Computed values

Arsenic in an interstitial position (As_i) in ordered Ga0.75Al0.25P (space group No. 215) (atomically ordered alloy) was studied in DD-RSH-CAM (remark: the guest may have taken a host atom's site), where its distance from the As atom to its nearest neighbour, P (charge +3) equals 2.38 Å and its distance from the As atom to its nearest neighbour, P (charge +1) equals 2.32 Å.